Calculated properties

| Compound | Space group | Functional | Remark | Formation energy [eV per atom] | lab value |
|---|---|---|---|---|---|
| ordered Zr0.75Ti0.25S2 | R-3m | SevenNet-0 (machine-learned potential) | - | -1.43 | - |
| FeNi5Te6 | R-3 | DFT-r2SCAN | doubtful | -0.11 | - |
| ZnSc2ZrN4 | I-4 | DFT-PBEsol | - | -1.31 | - |
| TiP-type hafnium phosphide | - | DFT-PBEsol | - | -1.37 | - |
| Zn3CdSb4P4 | P1 | DFT-PBEsol | - | 0.01 | - |
| In2CuPSe2 | I-4m2 | r²SCAN+D3(BJ)-ATM | - | -0.48 | - |
| LaSrNaBr6 | P3 | DFT-r2SCAN | - | -2.35 | - |
| Ti2VSi6 | C222 | PET-OMat-S (machine-learned potential) | - | -0.51 | - |
| GaZn2BaSi | I4mm | DFT-HSE06 | - | -0.34 | - |
| B4PAsSb2 | Pmm2 | DFT (LDA) | - | 0.16 | - |
| P2Te2O7 | C2/m | DFT-r2SCAN | - | -1.10 | - |
| InCuSr | C2/m | r²SCAN+SOC | - | -0.31 | - |
| Au2MgSe4 | I41/a | PET-OMat-S (machine-learned potential) | - | -0.37 | - |
| AgNCO | P21/m | DFT (LDA) | doubtful: it includes the strain energy of another functional's geometry | -0.31 | formation enthalpy = -22.8 kcal/mol (cyanate, 298 K) |
| Zn2Ca2O2SeTe | P3m1 | r²SCAN+D4 | doubtful: it includes the strain energy of another functional's geometry | -1.90 | - |
| GaAg2MgBa | Imm2 | DFT-HSE06 | doubtful: it relaxed to a cell whose proportions differ from the given one's by over 8% | -0.24 | - |
| PdTi3 | I4/mmm | optB88-vdW | doubtful: it includes the strain energy of another functional's geometry | -0.26 | - |
| RhZrHf2 | P4/mmm | SG4 | - | -0.45 | - |
| NbAsP | C2/m | DFT-PBEsol | - | -0.68 | - |
| C3Ge2Si | P3m1 | DFT-PBEsol | - | 0.17 | - |
| Ba2GeTe2F2 | P-4m2 | rSCAN | doubtful: it includes the strain energy of another functional's geometry | -2.31 | - |
| AgLi7O4 | P-43m | DFT-HSE06 | doubtful: it includes the strain energy of another functional's geometry | -1.57 | - |
| TlNaS5 | Cm | SCAN | doubtful: it includes the strain energy of another functional's geometry | -0.41 | - |
| AlB3Sb3As | Pm | rSCAN | doubtful: it includes the strain energy of another functional's geometry | 0.28 | - |